First-principles data

With r²SCAN+D3(BJ), we obtain for Se substituting for S (site 2 of 8) in Hf4ZrS8Te2 in P3m1 (1 in 24) a substitutional energy of 0.48 eV.

Calculations on the (11-20) facet of IrLaSbO6 in P312, no. 149 (10.6 Å slab) with DFT-r2SCAN yield an ionisation energy of 5.34 eV.

With DFT (LDA), we obtain for PtAu3 in Pmm2 an electronic DOS in a window of about ±0.4 eV centered on the Fermi energy of 0.464 states/eV per atom.

Calculations on the (100) facet of Al6PAs5 in C2, no. 5 (12.0 Å slab) with DFT-HSE06 yield a specific surface energy of 0.82 J m⁻².

Calculations on the (100) facet of GaAgSc in Immm, no. 71 (8.9 Å slab) with HISS yield an electronic DOS in a window of about ±0.2 eV centered on the Fermi energy of 0.542 states/eV per atom.

With r²SCAN+D3(BJ), we obtain for the (110) facet of TlSr in Pm-3m, no. 221 (11.4 Å slab) an electronic DOS in a window of about ±0.2 eV centered on the Fermi energy of 0.616 states/eV per atom.

Calculations on the (100) facet of TaHfGe in I4/mmm, no. 139 (7.7 Å slab) with WC (remark: doubtful: it includes the strain energy of another functional's geometry) yield a specific surface energy of 2.53 J m⁻².

With DFT-r2SCAN, we obtain for Sc2ZnAl3 in P63/mmc an atomic volume of 17.6 Å³/atom.

With DFT-r2SCAN, we obtain for a neutral Rh vacancy defect (v_Rh) (site 2 of 4) in Pt3Rh8 in C2/m, no. 12 (33-site supercell) an average outward breathing displacement of the defect's nearest neighbours of -0.042 angstrom and a largest atomic shift in the host crystal of 0.091 angstrom.

With DFT (LDA), we obtain for a nanosheet of Sb2AsS2 in C2/m, no. 12 (number of layers: 1) an ionisation energy of 4.59 eV.

Calculations on Cu replacing Rh (Cu_Rh) in Rh2Ir9Fe in P4/mmm, no. 123 (sublattice concentration 1/8) with DFT-r2SCAN yield an electronic DOS in a window of about ±0.4 eV centered on the Fermi energy of 0.998 states/eV per atom, a spin polarization P close to the Fermi level of 8.60 % and a largest atomic spin magnetic moment of 3.272 μB.

Calculations on Si replacing In (Si_In) in InZr4MgC2 in P-6m2, no. 187 (sublattice concentration 1/4) with DFT-PBEsol yield a substitutional energy of 0.05 eV.